First-principles data

Task: estimate the r²SCAN result for Ba3RuFe2O9 (P-3m1, trigonal) (remark: doubtful: it includes the strain energy of another functional's geometry).
Answer: formation energy -2.12 eV per atom

Task: estimate the TM result for MgLa2SiO6 (R-3, rhombohedral).
Answer: formation energy -3.35 eV per atom